First-principles data

| Compound | Symmetry | Method | Remark | Static dielectric constant |
|---|---|---|---|---|
| orthorhombic Li2SrAsH | Cmcm, No. 63 | SG4 | - | 21 |
| monoclinic Al5PSbAs3 | Cm, No. 8 | PBEsol | doubtful | 12 |
| monoclinic Al2Si2SO5 | Cm, No. 8 | PBEsol | - | 9 |
| monoclinic KMgSbBr2Cl4 | C2, No. 5 | PBEsol | - | 9 |